DFT results

Formula, Theory, Remark, Result
PdGa(110)/TiAlN2(001) [rock salt (100)], r²SCAN+rVV10, -, ideal work of separation 2.19 J/m2; minimum atom–atom distance between film and substrate 2.15 angstrom; work function difference (film minus the substrate) 2.92 eV
CaCl2(100)/CsPbF3(100), r²SCAN+rVV10, -, ideal work of separation 0.12 J/m2; minimum atom–atom distance between film and substrate 3.42 angstrom; interfacial dipole 0.53 eV
Ca4Bi2O(001)/BaAgSb(10-10), r²SCAN+rVV10, -, ideal work of separation 0.76 J/m2; minimum atom–atom distance between film and substrate 3.00 angstrom; interfacial dipole -0.78 eV
P63/mmc Zn(0001) on Pm-3m ScRh3(111), r²SCAN+rVV10, -, ideal work of separation 3.65 J/m2; minimum atom–atom distance between film and substrate 2.57 angstrom; work function difference (film minus the substrate) 0.18 eV
Ni2Si(001)/cubic ZrO2(110), r²SCAN+rVV10, this method failed a lab check: work of separation, ideal work of separation 2.55 J/m2
Pnma Co2Si(100) on I-42m NiSi3P4(100), r²SCAN+rVV10, this method failed a lab check: work of separation, ideal work of separation 3.97 J/m2
Bi2OS2(001)/AgAuF4(100), r²SCAN+rVV10, -, ideal work of separation 0.57 J/m2; minimum atom–atom distance between film and substrate 2.59 angstrom; interfacial dipole -0.99 eV
NiSi(111)/Cu2CdSnTe4(001), r²SCAN+rVV10, this method failed a lab check: work of separation, ideal work of separation 1.37 J/m2
Ga(100)/MgTe(10-10), r²SCAN+rVV10, this method failed a lab check: work of separation, ideal work of separation 0.59 J/m2
Mo(110)/NiSi(001), r²SCAN+rVV10, -, ideal work of separation 4.17 J/m2; minimum atom–atom distance between film and substrate 2.42 angstrom; work function difference (film minus the substrate) 0.09 eV
Al-terminated LiAlO2(101) with a Pd(001) overlayer, r²SCAN+rVV10, this method failed a lab check: a work of adhesion's change between two substrates, ideal work of separation 1.58 J/m2; work of adhesion (limited to the metal's work of cohesion) 1.58 J/m2; θc 104 degrees
P6/mmm TiB2(10-11) on P-4m2 Si3Ge(210) [diamond structure (310)], r²SCAN+rVV10, this method failed a lab check: work of separation, ideal work of separation 2.37 J/m2
MgAl2O4(001) with an Au(111) overlayer, r²SCAN+rVV10, this method failed a lab check: a work of adhesion's change between two substrates, ideal work of separation 0.68 J/m2; work of adhesion (limited to the metal's work of cohesion) 0.68 J/m2; θc 116 degrees
Ti3SiC2(0001)/SiTe2(0001), r²SCAN+rVV10, -, ideal work of separation 3.29 J/m2; minimum atom–atom distance between film and substrate 2.58 angstrom; work function difference (film minus the substrate) -0.34 eV
δ-NbN(100)/HoNiSb(100), r²SCAN+rVV10, this method failed a lab check: work of separation, ideal work of separation 1.86 J/m2
TaN-terminated Ta2N(11−21) with a Sc(0001) overlayer, r²SCAN+rVV10, this method failed its lab check, ideal work of separation 3.78 J/m2; work of adhesion (limited to the metal's work of cohesion) 3.00 J/m2; θc 0 degrees
tetragonal MoO2(101)/InGaN2(010) [wurtzite (10-10)], r²SCAN+rVV10, this method failed a lab check: work of separation, ideal work of separation 1.61 J/m2
TaSi2(10−11) with an Ag(111) overlayer, r²SCAN+rVV10, -, ideal work of separation 2.36 J/m2; work of adhesion (limited to the metal's work of cohesion) 2.36 J/m2; θc 25 degrees; interfacial separation 1.80 angstrom
HfSiO4(110)/CrN(100), r²SCAN+rVV10, -, ideal work of separation 1.10 J/m2; minimum atom–atom distance between film and substrate 1.90 angstrom; interfacial dipole 1.06 eV
monoclinic HfZrO4(001) [ferroelectric hafnia (100)]/monoclinic BiVO4(010), r²SCAN+rVV10, -, ideal work of separation 2.32 J/m2; minimum atom–atom distance between film and substrate 2.22 angstrom; interfacial dipole -0.10 eV
Cs2TeBr6(111)/Ge(111), r²SCAN+rVV10, -, ideal work of separation 0.78 J/m2; minimum atom–atom distance between film and substrate 2.39 angstrom; interfacial dipole -0.16 eV
"AgAlTe2(103)/AgInSe2(103), fit 3", r²SCAN+rVV10, -, work of separation W_sep 1.24 J/m2; d_min across the interface 2.39 angstrom; interfacial dipole 0.24 eV
Ta-terminated tungsten carbide-structured TaN(0001) with a K(110) overlayer, r²SCAN+rVV10, -, ideal work of separation 1.33 J/m2; work of adhesion (limited to the metal's work of cohesion) 0.26 J/m2; θc 0 degrees; interfacial separation 3.22 angstrom
bilayer LuTe3, r²SCAN+rVV10, this method failed a lab check: work of separation, W_sep 0.385 J/m2